Simulation summary

compound	space group	case	functional	remark	result
amorphous HfO₂ with 6.7 OH groups/nm²	-	surface Hf atom (bonded to 6 O, and to F of the adsorbate; 1.8 Å below the adsorbate-free surface's top heavy atom) beside intact adsorbed TiF4, θ = 0.84 nm⁻²	r2SCAN on r2SCAN+rVV10 geometries	one small patch, and a learned potential made the glass; partly dissociated, with a bond stretched by over 18%; a bond of the surface opens	Bader atomic charge q(Hf) in the electronic ground state 2.68 e; q_Bader(Hf) with the core hole (hole charge included) 2.84 e
HfZrO4	Pc	F on O's site next to Y on Zr's site, polar orthorhombic phase, Hf and Zr in alternate (001) planes, charge 0, on the O site with 2 Zr at 2.04 to 2.16 Å and 1 Hf at 2.13 Å, atom: Hf with 6 O at 2.03 to 2.25 Å and 1 F at 2.17 Å, 2.2 Å from the defect	DFT-r2SCAN	-	ground-state q_Bader(Hf) 2.66 e; Hf Bader charge variation ΔQ with respect to the perfect lattice 0.00 e
CH₃-terminated amorphous SiO₂ (4.1 Si-CH₃ nm⁻²)	-	Hf atom (in C12H28HfO4; bonded to 4 O, and to O of the surface) of reacted Hf(OiPr)4 (split into C9H21HfO3 (on O) and C3H7O (on Si)), θ = 0.34 nm⁻²	r2SCAN on r2SCAN+rVV10 geometries	one small patch, and a learned potential made the glass; other products may be lower	Bader atomic charge q(Hf) in the electronic ground state 2.59 e; q_Bader(Hf) with the core hole (hole charge included) 2.73 e; Bader electrons gained by the adsorbate upon core-hole creation (overestimates the charge transfer) 0.20